DFT results

HSE06 on r²SCAN geometries predicts that an O atom (bonded to 2 In, 1 Ga and 1 Zn; 3.22 Å from the defect) at an O vacancy holding two H (charge +2; as one H on metal and a hydroxyl; the missing O was bonded to 3 In and 1 Zn; nearest metals In at 1.8 Å, Zn at 2.0 Å, In at 2.4 Å, In at 2.6 Å and Ga at 3.5 Å) in amorphous form of InGaZnO₄ (remark: such values missed their lab check; a learned potential made the glass; includes a lasting rearrangement of the glass) has a quadrupole coupling C_Q of ¹⁷O of -3.29 MHz. r²SCAN+rVV10 gives iPrOH adsorbed on bare α-quartz SiO2(0001), closed by siloxane bridges (coverage 0.70 per nm², intact) a deformation energy of the surface of 0.01 eV, a deformation energy of the adsorbate of 0.01 eV, an interaction energy of the deformed adsorbate and surface of -0.35 eV and a nonlocal dispersion term of the adsorption energy of -0.20 eV.